First-principles data

Q: What does HSE06-D3(BJ)//r2SCAN+rVV10 give for the reaction Ga-O-H* + Zr(NMe2)4 → Ga-O-Zr(NMe2)3* + HNMe2 (next cycle's ligand exchange; following O-H* + GaMe3 → O-GaMe2* + CH4 and then O-GaMe2* + H2O → O-GaMe(OH)* + CH4 and then O-GaMe(OH)* + H2O → O-Ga(OH)2* + CH4; the grafted Ga is bonded to one O and one OH of the surface) on (101) surface of α-cristobalite SiO2 with 4.9 Q³ silanols per nm² (calculated in a cell of 1.63 square nanometers) (remark: the starting surface has a lower form)?
A: The calculated gap of the thin slab with its surface states (before the step) is 7.13 eV, the highest occupied level of the slab (before the step, relative to vacuum) is -8.66 eV and the lowest unoccupied level of the slab (before the step, relative to vacuum) is -1.53 eV.

Task: estimate the HSE06-D3(BJ)//r2SCAN+rVV10 result for the reaction GeH3SiH3(g) → GeH3* + SiH3* (dissociative adsorption) at the two atoms of one dimer (bare Si and bare Si) on otherwise Cl-terminated Si(001)-(2×1) (calculated in a cell of 2.36 square nanometers) (remark: its k-points omit Γ, so the gap may be too wide).
Answer: calculated gap of the thin slab with its surface states (before the step) 1.56 eV, highest occupied level of the slab (before the step, relative to vacuum) -6.32 eV, lowest unoccupied level of the slab (before the step, relative to vacuum) -4.76 eV, calculated gap of the thin slab with its surface states (at the transition state) 1.69 eV and calculated gap of the thin slab with its surface states (with the products adsorbed) 2.29 eV

Q: What does r2SCAN+rVV10 give for the etch step (*Ge)(*GeH)GeF2 + HF(g) + HF(g) → (*GeH)GeF3 + *GeH + HF(g) (HF breaking the Ge-Ge back bond, with a second HF as the proton's relay; once the site has reacted with 1 HF) on H/Ge(110) at a coverage of one H on every top-layer Ge atom (computational cell spanning 1.36 nm² in the surface plane) (remark: its k-points omit Γ, so the gap may be too wide)?
A: The calculated gap of the thin slab with its surface states (before the step) is 2.05 eV and the calculated gap of the thin slab with its surface states (after the step, with any gaseous product gone) is 2.06 eV.

Q: What does HSE06-D3(BJ)//r2SCAN+rVV10 give for the reaction N-Zr(C5H5)(NH2)2* + NH3 → N-Zr(NH2)3* + CpH (co-reactant's ligand exchange; following N-H* + ZrCp(NMe2)3 → N-Zr(C5H5)(NMe2)2* + HNMe2 and then N-Zr(C5H5)(NMe2)2* + NH3 → N-Zr(C5H5)(NH2)(NMe2)* + HNMe2 and then N-Zr(C5H5)(NH2)(NMe2)* + NH3 → N-Zr(C5H5)(NH2)2* + HNMe2; the grafted Zr is bonded to one NH of the surface) on NH2/NH-terminated β-Si3N4(0001) (6.0 and 6.0 nm⁻², respectively) (calculated in a cell of 1.50 square nanometers)?
A: The calculated gap of the thin slab with its surface states (before the step) is 4.11 eV, the highest occupied level of the slab (before the step, relative to vacuum) is -4.96 eV, the lowest unoccupied level of the slab (before the step, relative to vacuum) is -0.86 eV, the calculated gap of the thin slab with its surface states (at the transition state) is 3.71 eV, the calculated gap of the thin slab with its surface states (after the step, with any gaseous product gone) is 4.08 eV and the highest occupied level of the slab (after the step, with any gaseous product gone, relative to vacuum) is -4.99 eV.